When O replacing a dangling-bond As atom whose three back-bonds go to Ga, near the HfO2/GaAs(110) interface (1.1 Å into the GaAs from interface 2, lower (110) face of GaAs against HfO2) is calculated with hybrid DFT (HSE06) (remark: one site in one model; includes a wider rearrangement of the stack; not checked against measurements), the passivation reaction energy (negative if exothermic) exchanging atoms with O2 molecules and grey As (Fermi level at mid-gap of GaAs) is -2.26 eV.
When an As dangling bond (backed by two Ga and one Al) with O in place of the As near the interface of Al2O3 on As-terminated GaAs(001) (1.0 Å deep in GaAs, measured from interface 2, its As-terminated (001) bottom face adjoining Al2O3) is calculated with DFT (r2SCAN) (remark: one site in one model; not checked against measurements), the passivation reaction energy (negative if exothermic) exchanging atoms with O2 molecules and grey As (Fermi level at mid-gap of GaAs) is -1.83 eV.